Formula & Symmetry & Case & Functional & Remark & Result \\
\hline
silicon & - & point defect Be_Si, charge -1, spin 1/2, about C3v symmetry, nucleus: Si with 4 Si at 2.36 Å, 7.6 Å from the atom with the most spin, mean of 3 alike & HSE06 & probably depends on the cell's size & atomic spin population (Voronoi partitioning) 0.010 electrons; p-orbital spin population in the atom's PAW sphere 0.004 electrons \\
4H-SiC & P63mc & Ti on Si's site next to a vacancy of C, 4H polytype, charge -1, spin 1/2, on the hexagonal site of C and the quasi-cubic site of Si, about Cs symmetry, nucleus: Si with 3 C at 1.89 to 1.92 Å, 2.75 Å from the atom with the most spin, mean of 2 alike & r2SCAN on HSE06 geometries & - & atomic spin population (Voronoi partitioning) 0.162 electrons \\
β-silicon nitride & P6₃/m & point defect Taᵢ, charge -2, spin 1/2, about C1 symmetry, nucleus: Si with 4 N at 1.83 to 1.93 Å, 2.85 Å from the atom with the most spin & PBEsol on HSE06 geometries & a lower, rearranged state exists & atomic spin population (Voronoi partitioning) 0.016 electrons \\
monoclinic hafnium oxide & P2₁/c & point defect Hᵢ, charge 0, spin 1/2, about C1 symmetry, nucleus: O with 4 Hf at 2.14 to 2.26 Å, 2.47 Å from the atom with the most spin & r2SCAN on HSE06 geometries & this charge is never the stable one & atomic spin population (Voronoi partitioning) 0.024 electrons \\
quartz (silica) & P3₂21 & Vac_Si-Hᵢ associate, charge +1, spin 1, about C1 symmetry, nucleus: Si with 4 O at 1.61 to 1.62 Å, 3.29 Å from the atom with the most spin & HSE06 & - & atomic spin population (Voronoi partitioning) 0.000 electrons \\
HfZrO4 & Pc & vacancy of O next to a vacancy of Zr, polar orthorhombic phase, Hf and Zr in alternate (001) planes, charge -3, spin 1/2, on the O site with 1 Hf and 2 Zr at a mean 2.11 Å, about C1 symmetry, nucleus: Hf with 7 O at 2.03 to 2.28 Å, 3.5 Å from the atom with the most spin & DD-PBE0 on HSE06 geometries & - & atomic spin population (Voronoi partitioning) 0.009 electrons \\
zinc-blende Si₀.₅Ge₀.₅ & - & point defect Cuᵢ, an ordered alloy, charge 0, spin 1/2, about Td symmetry, nucleus: Si with 4 Ge at 2.40 Å, 7.21 Å from the atom with the most spin, mean of 4 alike & HSE06 & probably depends on the cell's size & atomic spin population (Voronoi partitioning) 0.003 electrons; PAW-sphere s spin population of the atom 0.001 electrons \\